Simulation summary

r2SCAN+rVV10 predicts that a vacuum-separated ZrO2 (111) slab containing 4 cation planes and constructed from the non-centrosymmetric orthorhombic structure (space group Pca2_1) (polarization along c, 1 F⁻ adsorbed on the positive surface and 1 O replaced by F on the negative surface per 46 Å² cell) (remark: not checked against measurements) has an effective coordination number CN_eff for cation plane 1, starting from the surface with positive polarization charge of 5.8, an effective coordination number CN_eff for cation plane 2, starting from the surface with positive polarization charge of 6.7, an effective coordination number CN_eff for cation plane 3, starting from the surface with positive polarization charge of 6.7 and an effective coordination number CN_eff for cation plane 4, starting from the surface with positive polarization charge of 5.8.